{"compound": "Al dopant at the coincidence-site-lattice interface between Rh(111) and two stacked graphene sheets", "system": "area per solute 0.81 nm², commensurate at 13:16 surface cells, twist angle of 13.9°, in-plane strains of -1.6% and -1.6% in the graphene", "method": "r2SCAN+rVV10", "remark": "not checked against measurements; an idealized interface, with no sites tried inside the graphene; the host has moments that may be an artifact", "free-surface segregation energy from a substitutional site in bulk Rh (negative if bound) (solute on the Rh fracture surface) [eV]": -0.31}